Calculated properties

* Y₂ScMg₈ (space group C2/m, No. 12): r²SCAN C_abs/V of a small sphere in water (400–700 nm) 18 μm²/μm³, C_abs/V of a small sphere in water (700–1350 nm) 4.4 μm²/μm³
* Li₄GeSiO₆ (space group C2, No. 5): r²SCAN effective hole mass mh parallel to [101] 1.5 m0, hole effective mass along b 2.2 m0, hole effective mass along a direction 2° from [101̄] 5.0 m0
* K₂Mn(SO₄)F₃ (space group Pbcn, No. 60): r2SCAN+U ⟨q_Bader⟩(K) 0.91 e, ⟨q_Bader⟩(Mn) 2.01 e, ⟨q_Bader⟩(S) 4.07 e, ⟨q_Bader⟩(O) -1.41 e, ⟨q_Bader⟩(F) -0.75 e
* ZrTi₂Te (space group Cmcm, No. 63): r²SCAN 44 component of the elastic stiffness tensor in Voigt notation 25.6 GPa, 55 component of the elastic stiffness tensor in Voigt notation 106 GPa, 66 component of the elastic stiffness tensor in Voigt notation 32.1 GPa
* Au₃AlSn₂ (space group Pm, No. 6): r²SCAN electronic density of states at the Fermi level N(EF) 0.40 per eV per atom
* EuB₅O₇F₃ (space group Cmc2₁, No. 36): r²SCAN volume scaling exponent of the magnetic moment 0.00, K 33.4 GPa
* C₁₀H₇BF₂ (space group P2₁/c, No. 14): r2SCAN+rVV10 shifted to the HSE06 gap refractive index (589 nm, 3° from c) 1.54, refractive index at 589 nm nearly normal to the bc plane 2.07, n (E ∥ b, λ = 589 nm) 2.15
* Sr₂Hg(BO₃)₂ (space group C2/m, No. 12): r2SCAN with spin–orbit coupling spin splitting of the valence band 0.00 meV, linear spin-splitting coefficient for holes 0.00 eV Å, conduction-band spin splitting 0.00 meV, linear spin-splitting coefficient of the conduction band 0.00 eV Å
* BaHo2CoO5 (space group Pnma): r2SCAN+U ⟨q_Bader⟩(Ba) 1.54 e, ⟨q_Bader⟩(Ho) 2.14 e, ⟨q_Bader⟩(Co) 1.26 e, ⟨q_Bader⟩(O) -1.42 e
* C₁₃H₁₁N (space group P2₁, No. 4): r2SCAN+rVV10 nitrogen electric field gradient (Vzz) -8.99 ×10²¹ V/m², quadrupole asymmetry parameter for nitrogen 0.11, abs(CQ) for N 4.44 MHz, position of the highest-frequency peak in the nitrogen NQR spectrum 3.46 MHz
* Cs2OsO2Cl4 (space group I4/mmm): r2SCAN+rVV10 volume 27.4 Å³/atom
* CaAuZn11 (space group C2/m): r²SCAN lightness in the CIE L*a*b* color space 88, a* 0.00, CIELAB b* (+ yellow, − blue) 0.00, CIELAB chroma C* 0.00